DFT results

formula & symmetry & method & result \\
\hline
BiAuNa2 & P6_3/mmc & r2SCAN & density 7.06 g/cm³; energy above competing phases 43 meV/atom; cohesive energy 2.37 eV/atom; states at Fermi level 0.05 per eV per atom \\
AlFeY2O6 & P2_1/c & r2SCAN+U & formation energy -3.3 eV per atom \\
Rb2O & P-6 & DD-r2SCANH with spin-orbit coupling & theoretical band gap 4.2 eV \\
MnUB4 & Pbam & r2SCAN & largest atomic moment 2.42 μB; magnetisation 0.00 T; size of the spin polarisation at Fermi level 0.0 % \\
ArTl2SiF6 & I4/mmm & r2SCAN & net magnetic moment 0.0 μB per atom \\
Sc5N4 & R-3m & r2SCAN & density 4.01 g/cm³; energy above competing phases 16 meV/atom; cohesive energy 6.31 eV/atom; states at Fermi level 0.28 per eV per atom \\
Mn2ZnCs2Te4 & P4_2/nnm & r2SCAN+rVV10 & largest altermagnetic splitting 0.50 eV; lead of the best altermagnetic order over the best other 0.8 meV per magnetic atom \\
InTlI2 & Amm2 & HSE06 & theoretical band gap 2.0 eV \\